Sc2PdAu3 (P4mm) by r2SCAN → intermediate-to-maximum principal plasma frequency ratio 1, flat-surface solar absorptance 52 %, redness minus yellowness (a* − b*) -6.0
InO₂Tl (No. 166) by r2SCAN+rVV10 with independent particles and HSE06's gap → difference in optical absorption threshold between polarizations 0.50 eV, high-frequency dielectric constant ε∞ in the independent-particle approximation 6.89, photovoltaic efficiency limit for an absorber thickness of 500 nm 11.0 %, linear absorption coefficient at a wavelength of 589 nm 0.87 per μm
HgK₄NiO₄ (No. 141) by r2SCAN+U → mass per unit volume 3.91 g/cm3, formation energy with respect to competing phases -1 meV atom⁻¹
HgPb2 (P-3m1) by r2SCAN → formation energy with respect to competing phases 20 meV atom⁻¹, total density of states (TDOS) at EF 0.45 per eV per atom